LaZn2InAl (I-4m2) | DFT-r2SCAN | interband ε2 (3 eV) 17 | interband ε2 (5 eV) 6.6
Bi2MgNi2Ti (I-42d) | DFT-r2SCAN | distance to the next valence band 0.04 eV
Pd8Sb2Se (C2/m) | DFT-r2SCAN | states at Fermi level with spin-orbit coupling 0.38 per eV per atom
OZn (Pbca) | DFT-r2SCAN | bulk modulus 136 GPa; vs measured: OZn (wurtzite, P63mc): bulk modulus 142.4 GPa
Br2CsLi (P4/nmm) | r2SCAN + SOC | r2SCAN gap with the coupling 5.08 eV
CaLaCu3 (Cmcm) | DFT-r2SCAN | energy of formation -0.15 eV/atom
AmCsPS4 (P2_1/m) | r2SCAN+rVV10 | magnetisation 0.44 T
Br6Rb2Tc (Fm-3m) | r2SCAN+rVV10 | distance to the next valence band of its spin 0.01 eV
C2GaSV4 (P-6m2) | DFT-r2SCAN | bulk modulus 194 GPa
La3Mg4Pt4 (Immm) | DFT-r2SCAN | energy of formation -0.96 eV/atom
GaNi6Zn (P4/mmm) | DFT-r2SCAN | mean Bader charge (Ni) -0.13 e | mean Bader charge (Zn) 0.32 e | mean Bader charge (Ga) 0.46 e
Li4FeWTe2O12 (P1) | r2SCAN+U | energy above hull 66 meV/atom | density 5.89 g/cm³
BiCrHfO6 (P4_2nm) | r2SCAN+U | mean electron mass 1.10 m_e
GdPS4 (I4_1/acd) | DFT-HSE06 | theoretical least direct gap 3.30 eV
TiAgIn2 (P4/mmm) | DFT-r2SCAN | mean Bader charge (Ti) 1.12 e | mean Bader charge (Ag) -0.60 e | mean Bader charge (In) -0.26 e
Te3YZr (C2/m) | r2SCAN+rVV10 | states at the Fermi level 0.50 per eV per atom
Ca2KO6Pu (R3) | DFT-r2SCAN | energy above hull 28 meV/atom | cohesive energy 5.27 eV/atom | density 4.85 g/cm³ | formation energy with spin-orbit coupling -2.808 eV/atom
Li5Mn6O12 (P1) | r2SCAN+U shifted to the HSE06 gap | refractive index at 589 nm (at 53° from b) 1.96 | refractive index at 589 nm (at 37° from a) 2.20 | refractive index at 589 nm (at 44° from c) 2.40
BNi2 (C2/m) | DFT-r2SCAN | interband ε2 (0.5 eV) 64 | interband ε2 (0.75 eV) 49 | interband ε2 (1 eV) 40 | interband ε2 (1.25 eV) 35 | interband ε2 (1.5 eV) 28 | interband ε2 (2 eV) 20
VSiAs (P4/nmm) | DFT-r2SCAN | unscreened plasma energy of free electrons 1.96 eV | least unscreened plasma energy over polarisations 1.82 eV | lowest plasmon 20.72 eV | sunlight absorbed by an opaque piece 49 % | daylight through a 10 nm film 16 % | width of hyperbolic range 0.00 eV
Bi3SSc5 (P6_3/mcm) | DFT-r2SCAN | field gradient Vzz (Bi) 25.0 ×10²¹ V/m² | field gradient's asymmetry (Bi) 0.10 | quadrupole coupling size (Bi) 255 MHz | highest NQR line (Bi) 42.5 MHz | field gradient Vzz (S) -2.49 ×10²¹ V/m² | field gradient's asymmetry (S) 0.00
YbAcON (Pca21) | DFT-HSE06 | theoretical least direct gap 0.85 eV | theoretical band gap with spin-orbit coupling 0.53 eV | theoretical least direct gap with spin-orbit coupling 0.53 eV
Ca2MgP3Pt7 (I-4m2) | DFT-r2SCAN | energy of formation -1.03 eV/atom
C4H8N10O2 (P-1) | r2SCAN+rVV10 | mean Bader charge (C) 1.47 e | mean Bader charge (H) 0.43 e | mean Bader charge (O) -1.27 e | mean Bader charge (N) -0.67 e